First-principles data

clean nickel (111) surface, ordered monolayer of the phosphonic acid C18H39O3P (R-PO(OH)2 → RPO3H* + ½ H2, R = octadecyl), 4.81 × 10¹⁴ molecules/cm², 1 per cell
functional: rev-vdW-DF2
remark: not checked against measurements; uncertain by about 0.2 μB
change in spin moment of the ferromagnetic slab upon adsorption: 0.2 μB per molecule

clean cobalt (0001) surface, ordered monolayer of the carboxylic acid C7HF5O2 (R-COOH → RCOO* + ½ H2, R = pentafluorophenyl), 3.81 × 10¹⁴ molecules/cm², 2 per cell
functional: r2SCAN+rVV10 on rev-vdW-DF2 geometries
remark: not checked against measurements; uncertain by about 0.2 μB
change in spin moment of the ferromagnetic slab upon adsorption: 0.3 μB per molecule